Computed values

| Crystal | Case | Method | Remark | Result |
|---|---|---|---|---|
| aqueous-phase Ge–Ge cleavage reaction of GeH(GeH$_{3}$)F-GeH$_{3}$ (a cluster model for Ge) with F⁻ | 3 added explicit waters, c(etchant) = 1 mol/L, along the associative path | ωB97M-V/SMD//B3LYP-D4 | this method missed its lab check; in ωB97M-V/SMD it lies below a neighboring minimum, so is no barrier from that side | Gibbs energy of the second transition state relative to the separated reactants (Ge-O forms and Ge-Ge breaks, 25 °C) 117.4 kJ/mol |
| the aqueous cleavage of the Si-Ge bond of Si(GeH3)(OH)2-GeH3 (a cluster model of SiGe) by water (helped by HF) | 3 further explicit waters, etchant at 1 mol/L, direct path with no adduct | LC-ωPBE-D3(BJ)/SMD//B3LYP-D4 | this method missed its lab check; in ωB97M-V/SMD it lies below a neighboring minimum, so is no barrier from that side | Gibbs energy of the second transition state relative to the separated reactants (2 H transfers, 25 °C) 82.0 kJ/mol |
| oxidation of the Ge–Ge bond in the germanium cluster model GeH$_{2}$F–GeH$_{3}$ by HO$_{2}$⁻ in aqueous solution | 1 M etchant, +3 explicit H2O, multi-step oxidation | ωB97M-V/SMD//B3LYP-D4 | this method missed its lab check; probably too high, as this functional overestimates saddles with a long O-O bond | Gibbs energy of the second transition state relative to the separated reactants (Ge-O forms, Ge-Ge breaks and O-O breaks, 25 °C) 78.9 kJ/mol |
| aqueous cleavage of the Si-O bond of Si(SiH3)3-OH (a cluster model of silicon) by HF2⁻ | 3 added explicit waters, c(etchant) = 1 mol/L, along the associative path | ωB97M-V/SMD//B3LYP-D4 | this method missed its lab check; in ωB97M-V/SMD it lies below a neighboring minimum, so is no barrier from that side | Gibbs energy of the second transition state relative to the separated reactants (Si-O breaks and H transfer, 25 °C) 33.0 kJ/mol |
| aqueous cleavage of the Si-O bond of Si(OSi(OH)3)2(OH)-OSi(OH)3 (a cluster model of SiO2) by acid hydrolysis with H3O⁺ | 3 added explicit waters, c(etchant) = 1 mol/L, along the associative path | ωB97M-V/SMD//B3LYP-D4 | this method missed its lab check; in ωB97M-V/SMD it lies below a neighboring minimum, so is no barrier from that side; probably too high, as the hydronium must stay beside the bond | Gibbs energy of the second transition state relative to the separated reactants (H transfer, 25 °C) 91.3 kJ/mol |
| aqueous cleavage of the Si-O bond of Si(OH)-O at a corner of the cube Si8O12, whose other corners bear H (a cluster model of SiO2) by HF with H3O⁺ | 3 more waters included explicitly, 1 mol dm⁻³ etchant with its components already associated, proceeds associatively | ωB97M-V/C-PCM//B3LYP-D4 | this method missed its lab check; in ωB97M-V/SMD it lies below a neighboring minimum, so is no barrier from that side | Gibbs energy of the second transition state relative to the separated reactants (H transfer, 25 °C) 53.9 kJ/mol |
| Si cluster model Si(SiH$_{3}$)F$_{2}$-H undergoing Si-H oxidation by aqueous HO$_{2}$⁻ | 1 M etchant, +3 explicit H2O, multi-step oxidation | ωB97M-V/C-PCM//B3LYP-D4 | this method missed its lab check; probably too high, as this functional overestimates saddles with a long O-O bond | Gibbs energy of the second transition state relative to the separated reactants (H-O forms, Si-H breaks, O-O breaks and H transfer, 25 °C) 18.9 kJ/mol |
| Si–O bond cleavage in Si(OH)$_{2}$F-OSi(OH)$_{3}$ (SiO$_{2}$ cluster model) by HF$_{2}$⁻ and NH$_{4}$⁺ in aqueous solution | 3 more waters included explicitly, 1 mol dm⁻³ etchant with its components already associated, proceeds associatively | PBE0-D3(BJ)/SMD//B3LYP-D4 | this method missed its lab check; in ωB97M-V/SMD it lies below a neighboring minimum, so is no barrier from that side | Gibbs energy of the second transition state relative to the separated reactants (2 H transfers, 25 °C) 35.9 kJ/mol |
| aqueous SiH$_{2}$(GeH$_{3}$)-GeH$_{3}$ + H$_{2}$F$_{3}$⁻ reaction (Si–Ge cleavage, SiGe cluster model) | 3 added explicit waters, c(etchant) = 1 mol/L, along the associative path | LC-ωPBE-D3(BJ)/SMD//B3LYP-D4 | this method missed its lab check; no saddle was found, so a constrained structure stands in for it | Gibbs energy of the second transition state relative to the separated reactants (Si-Ge breaks, 25 °C) 112.2 kJ/mol |
| hydrolysis of the Si–N bond in the silicon nitride cluster model SiF$_{3}$-NH$_{2}$ by water in aqueous solution | associative route in pure H₂O, 3 explicit waters in addition to the reactants | PBE0-D3(BJ)/SMD//B3LYP-D4 | this method missed its lab check; in ωB97M-V/SMD it lies below a neighboring minimum, so is no barrier from that side | Gibbs energy of the second transition state relative to the separated reactants (H transfer, 25 °C) 10.5 kJ/mol; Gibbs energy of the third transition state relative to the separated reactants (2 H transfers, 25 °C) 4.9 kJ/mol |
| Ge–Si bond oxidation in Ge(SiH$_{3}$)(OH)$_{2}$-SiH$_{3}$ (SiGe cluster model) by aqueous HOCl | 1 M etchant, +3 explicit H2O, multi-step oxidation | r²SCAN-D4/SMD//B3LYP-D4 | this method missed its lab check; in ωB97M-V/SMD it lies below a neighboring minimum, so is no barrier from that side | Gibbs energy of the second transition state relative to the separated reactants (H transfer, 25 °C) 27.4 kJ/mol |
| aqueous cleavage of the Si-Si bond of SiH(OSiH3)(SiH3)-SiH3 (a cluster model of silicon's native oxide) by water | associative route in pure H₂O, 3 explicit waters in addition to the reactants | r²SCAN-D4/SMD//B3LYP-D4 | this method missed its lab check; in ωB97M-V/SMD it lies below a neighboring minimum, so is no barrier from that side | Gibbs energy of the second transition state relative to the separated reactants (H transfer, 25 °C) 76.3 kJ/mol |
| aqueous etching reaction in which HF acts with HCl to split the Si–N bond of SiF$_{3}$-NHSiH$_{3}$ (a model cluster for Si3N4) | 3 more waters included explicitly, 1 mol dm⁻³ etchant with its components already associated, proceeds associatively | ωB97M-V/SMD//B3LYP-D4 | this method missed its lab check; in ωB97M-V/SMD it lies below a neighboring minimum, so is no barrier from that side | Gibbs energy of the second transition state relative to the separated reactants (H transfer, 25 °C) 12.6 kJ/mol |
| attack by the O atom of aqueous NH$_{2}$OH on In$_{2}$O$_{3}$ (modeled by the In(OH)$_{2}$(H$_{2}$O)-OIn(OH)$_{2}$(H$_{2}$O) cluster) with rupture of the In–O bond | microsolvated by 3 extra waters, 1 mol/L etchant, metal binds the entering ligand first | LC-ωPBE-D3(BJ)/SMD//B3LYP-D4 | this method missed its lab check; in ωB97M-V/SMD it lies below a neighboring minimum, so is no barrier from that side; includes the metal's uptake of water; the metal may hold too few waters; forms with a further bridge, which can be much lower, were left out | Gibbs energy of the second transition state relative to the separated reactants (H transfer, 25 °C) -34.1 kJ/mol |
| aqueous etching reaction in which HF acts with HCl to split the Si–N bond of Si(NHSiH$_{3}$)$_{3}$-NH$_{2}$ (a model cluster for Si3N4) | 3 more waters included explicitly, 1 mol dm⁻³ etchant with its components already associated, proceeds associatively | r²SCAN-D4/SMD//B3LYP-D4 | this method missed its lab check; in ωB97M-V/SMD it lies below a neighboring minimum, so is no barrier from that side | Gibbs energy of the second transition state relative to the separated reactants (H transfer, 25 °C) -63.6 kJ/mol |
| the aqueous cleavage of the Si-N bond of Si(NH2)2F-NHSiH3 (a cluster model of silicon nitride) by water | 1 further explicit water, in pure water, associative path | ωB97M-V/C-PCM//B3LYP-D4 | this method missed its lab check; in ωB97M-V/SMD it lies below a neighboring minimum, so is no barrier from that side | Gibbs energy of the second transition state relative to the separated reactants (H transfer, 25 °C) 49.1 kJ/mol; Gibbs energy of the third transition state relative to the separated reactants (H transfer, 25 °C) 52.4 kJ/mol |